orthorhombic Ir4B3 (space group Fmm2) by r²SCAN -> ΔHf -0.26 eV/atom
CuPS (space group Pnma) by r²SCAN -> ΔHf -0.30 eV/atom